We ran HSE06 on r2SCAN+rVV10 geometries on the tetragonal (P42/nmc) phase of HfO2 doped with Er on 6.25% of cation sites, with 1.56% of the O sites vacant for charge compensation (polar-phase (001) in-plane lattice, ε∥ = 0%, this phase in its lowest-energy epitaxial orientation, single quasirandom Hf30Er2O63 supercell) (remark: not checked against measurements; the tetragonal cell is distorted, and is tetragonal only on average; 4f levels left out) and found that its calculated band gap (counting any defect levels) is 6.11 eV.
When SiH3N(CH3)2* on Si-terminated NbSi2(10-12) precovered by CH3O* at 3.9 nm⁻² (supercell area of 1.53 nm²) is calculated with rev-vdW-DF2 (remark: an adsorbed state may be short-lived), the d_min(N–Si), adsorbate N to surface Si is 1.99 Å, the d_min(Si–Nb), adsorbate Si to surface Nb is 2.60 Å, the nearest-neighbour distance from adsorbate Si to surface Si is 2.75 Å, the d_min(H–Nb), adsorbate H to surface Nb is 1.87 Å, the C–N bond length in the adsorbate is 1.48 Å and the N–Si bond length in the adsorbate is 1.90 Å.
When adsorbed H on Si-precovered (11.5 nm⁻²) Ni-terminated δ-Ni2Si(100) (cell axes ordered b < a < c) (supercell area of 1.05 nm²) is calculated with optB88-vdW//rev-vdW-DF2 (remark: the same calculation in rev-vdW-DF2 missed its lab check on clean surfaces; the surface itself rearranges; the layer rearranges into a higher form than its reference, and a lower one may exist), the formation energy with H2(g) as the reference state is -0.60 eV and the shift in adsorption energy vs. the clean surface (positive if weaker) is -0.38 eV.
When MoBr4* on O-precovered Mo(110), 10.7 O nm⁻² (supercell area of 1.12 nm²) is calculated with optB88-vdW//rev-vdW-DF2 (remark: the same calculation in rev-vdW-DF2 missed its lab check on clean surfaces; a bond is so stretched that an adsorbate may be little more than its pieces; the layer rearranges into a higher form than its reference, and a lower one may exist; it may split as it lands; an adsorbed state may be short-lived; the layer has a lower arrangement that the search missed), the shift in adsorption energy vs. the clean surface (positive if weaker) is 3.31 eV.